First-principles data

At the HSE06-D3(BJ)//r2SCAN+rVV10 level, TiI4 adsorbed on a full inhibitor layer of (dimethylamino)trimethylsilane (bound by SiMe3(NMe2) + H* → SiC3H9* + C2H7N; 2.8 per nm²), less one molecule per cell, on amorphous SiO2 surface bearing 4.1 OH groups per nm² (1.45 nm² cell) (remark: not checked against measurements; one patch of a glass that a learned potential made; the slab has a lower form) shows an adsorption energy for molecular (undissociated) adsorption, negative if favourable of -0.82 eV.

According to ωB97M-V//r2SCAN+rVV10, tris(cyclopentadienyl)lanthanum adsorbed on a full inhibitor layer of butanethiol (bound by BuSH + OH* → C4H9S* + H2O; 3.3 per nm²), less one molecule per cell, on amorphous HfO2 surface bearing 6.7 OH groups per nm² (1.19 nm² cell) (remark: not checked against measurements; one patch of a glass that a learned potential made) has an adsorption energy for molecular (undissociated) adsorption, negative if favourable of -1.65 eV.

At the rev-vdW-DF2//r2SCAN+rVV10 level, HfCl4 adsorbed on a full inhibitor layer of aniline (bound by aniline → C6H6N* + ½ H2; 3.9 per nm²) on Mo(110), with half a layer of O in threefold hollows (2×1) (1.82 nm² cell) (remark: not checked against measurements) shows an adsorption energy for molecular (undissociated) adsorption, negative if favourable of -0.46 eV.

At the optB88-vdW//r2SCAN+rVV10 level, tricarbonyl(trimethylenemethane)ruthenium adsorbed on a full inhibitor layer of 2,2,6,6-tetramethyl-3,5-heptanedione (enol) (bound by Hthd → C11H19O2* + ½ H2; 1.7 per nm²) on TiN(100) (clean surface) (1.78 nm² cell) (remark: not checked against measurements) shows an adsorption energy for molecular (undissociated) adsorption, negative if favourable of -0.64 eV.

At the optB88-vdW//r2SCAN+rVV10 level, HfCl4 adsorbed on a full inhibitor layer of butyltrihydroxysilane (bound by Si(nBu)(OH)3 → SiC4H11O3* + ½ H2; 5.4 per nm²) on Cu(111) (clean surface) (1.48 nm² cell) (remark: not checked against measurements; the reference layer relaxed to a lower form) shows an adsorption energy for molecular (undissociated) adsorption, negative if favourable of -0.37 eV.

At the rev-vdW-DF2//r2SCAN+rVV10 level, tetrakis(dimethylamido)hafnium adsorbed on a full inhibitor layer of benzenethiol (bound by PhSH → C6H5S* + ½ H2; 2.0 per nm²), less one molecule per cell, on W(110) (clean surface) (1.48 nm² cell) (remark: not checked against measurements) shows an adsorption energy for molecular (undissociated) adsorption, negative if favourable of -1.85 eV.

At the HSE06-D3(BJ)//r2SCAN+rVV10 level, H2 adsorbed on a-TiO2 (4.1 OH/nm²) bearing O-Ru(C6H6)(chd·H)* formed by O-H* + Ru(C6H6)(chd) → O-Ru(C6H6)(chd·H)* (1.46 nm² cell) (remark: not checked against measurements; one patch of a glass that a learned potential made) shows an adsorption energy for molecular (undissociated) adsorption, negative if favourable of -0.12 eV.

At the rev-vdW-DF2//r2SCAN+rVV10 level, MoCl5 adsorbed on a full inhibitor layer of ethanol (bound by EtOH + OH* → C2H5O* + H2O; 4.5 per nm²) on hydroxylated m-ZrO2(-111) with 4.5 bridging OH/nm² (1.33 nm² cell) (remark: not checked against measurements) shows an adsorption energy for molecular (undissociated) adsorption, negative if favourable of -0.54 eV.

According to HSE06-D3(BJ)//r2SCAN+rVV10, bis(ethylcyclopentadienyl)ruthenium adsorbed on a full inhibitor layer of ethanol (bound by EtOH + OH* → C2H5O* + H2O; 3.4 per nm²) on native oxide of molybdenum, modeled as amorphous MoO3 with 4.1 OH per nm² (1.46 nm² cell) (remark: not checked against measurements; its electronic state is in doubt; one patch of a glass that a learned potential made) has an adsorption energy for molecular (undissociated) adsorption, negative if favourable of -0.97 eV.

At the optB88-vdW//r2SCAN+rVV10 level, MoCl5 adsorbed on a full inhibitor layer of acetylacetone (enol) (bound by Hacac + OH* → C5H7O2* + H2O; 2.8 per nm²) on Cu2O(100) with a bridging OH density of 5.6 nm⁻², as a model of the native oxide on Cu (1.43 nm² cell) (remark: not checked against measurements; the adsorbed precursor is ionized, so this holds only at about one per cell) shows an adsorption energy for molecular (undissociated) adsorption, negative if favourable of -1.62 eV.

At the optB88-vdW//r2SCAN+rVV10 level, tricarbonyl(trimethylenemethane)ruthenium adsorbed on a full inhibitor layer of 3-hexyne (bound by hexyne + H* → C6H11*; 2.8 per nm²) on wurtzite CoO(0001) with 5.7 bridging OH per nm² (a model of native cobalt oxide) (1.40 nm² cell) (remark: not checked against measurements; this method nearly closes the oxide's gap) shows an adsorption energy for molecular (undissociated) adsorption, negative if favourable of -0.51 eV.

At the rev-vdW-DF2//r2SCAN+rVV10 level, MoO2Cl2 adsorbed on a full inhibitor layer of butanethiol (bound by BuSH → C4H9S* + ½ H2; 5.7 per nm²), less one molecule per cell, on Ir(111) (clean surface) (1.59 nm² cell) (remark: not checked against measurements; the adsorbed precursor is ionized, so this holds only at about one per cell) shows an adsorption energy for molecular (undissociated) adsorption, negative if favourable of -0.81 eV.

According to rev-vdW-DF2//r2SCAN+rVV10, tetrakis(dimethylamido)hafnium adsorbed on a full inhibitor layer of (dimethylamino)trimethylsilane (bound by SiMe3(NMe2) + H* → SiC3H9* + C2H7N; 2.5 per nm²), less one molecule per cell, on a-Si2N2O (NH2: 1.7 nm⁻², OH: 3.4 nm⁻², NH: 3.4 nm⁻²) (1.18 nm² cell) (remark: not checked against measurements; one patch of a glass that a learned potential made; the slab has a lower form) has an adsorption energy for molecular (undissociated) adsorption, negative if favourable of -0.75 eV.

At the rev-vdW-DF2//r2SCAN+rVV10 level, tetrakis(dimethylamido)hafnium adsorbed on a full inhibitor layer of phenol (bound by phenol → C6H5O* + ½ H2; 2.5 per nm²) on Ru(0001) (clean surface) (1.57 nm² cell) (remark: not checked against measurements) shows an adsorption energy for molecular (undissociated) adsorption, negative if favourable of -0.75 eV.

At the rev-vdW-DF2//r2SCAN+rVV10 level, tetrakis(ethylmethylamido)hafnium adsorbed on hydrogen-passivated Si0.5Ge0.5(100)-(2×1) surface with a single H on every dimer atom (1.22 nm² cell) (remark: not checked against measurements; crowded by its periodic images; one random arrangement of the alloy) shows an adsorption energy for molecular (undissociated) adsorption, negative if favourable of -0.78 eV.

At the HSE06-D3(BJ)//r2SCAN+rVV10 level, H2 adsorbed on β-Si3N4(0001) with 6.0 OH and 6.0 NH per nm², carrying the product of O-H* + Ru(PhEt)(Et-chd) → O-Ru(PhEt)(Et-chd·H)* (1.50 nm² cell) (remark: not checked against measurements; the slab has a lower form) shows an adsorption energy for molecular (undissociated) adsorption, negative if favourable of -0.11 eV.

According to rev-vdW-DF2//r2SCAN+rVV10, MoCl5 adsorbed on a full inhibitor layer of 3-hexyne (bound by hexyne + H* → C6H11*; 2.7 per nm²) on native oxide of tungsten, modeled as amorphous WO3 with 4.1 OH per nm² (1.46 nm² cell) (remark: not checked against measurements; one patch of a glass that a learned potential made) has an adsorption energy for molecular (undissociated) adsorption, negative if favourable of -0.67 eV.

According to rev-vdW-DF2//r2SCAN+rVV10, bis(ethylcyclopentadienyl)ruthenium adsorbed on θ-TaN(0001), with a full layer of NH in the places of the next N (0.89 nm² cell) (remark: not checked against measurements; a structure isn't fully relaxed; crowded by its periodic images; its electronic state is in doubt) has an adsorption energy for molecular (undissociated) adsorption, negative if favourable of -0.89 eV.

At the optB88-vdW//r2SCAN+rVV10 level, MoO2Cl2 adsorbed on a full inhibitor layer of aniline (bound by aniline + OH* → C6H6N* + H2O; 4.9 per nm²), less one molecule per cell, on hydroxylated wurtzite ZnO(0001), with 5.6 bridging OH per nm² (1.44 nm² cell) (remark: not checked against measurements; includes a rearrangement of the surface; the polar slab has an unscreened field) shows an adsorption energy for molecular (undissociated) adsorption, negative if favourable of -0.58 eV.

According to optB88-vdW//r2SCAN+rVV10, H2 adsorbed on a full inhibitor layer of trimethoxy(propyl)silane (bound by Si(nPr)(OMe)3 → SiC6H15O3* + ½ H2; 1.8 per nm²) on Pt(111) (clean surface) (1.67 nm² cell) (remark: r2SCAN+rVV10 missed its lab check on layers' densities and losses) has an adsorption energy for molecular (undissociated) adsorption, negative if favourable of -0.08 eV.

At the optB88-vdW//r2SCAN+rVV10 level, H2 adsorbed on a-Al2O3 (7.2 OH/nm²) bearing O-Ru(C6H6)(chd·H)* formed by O-H* + Ru(C6H6)(chd) → O-Ru(C6H6)(chd·H)* (1.11 nm² cell) (remark: not checked against measurements; one patch of a glass that a learned potential made; the slab has a lower form) shows an adsorption energy for molecular (undissociated) adsorption, negative if favourable of -0.15 eV.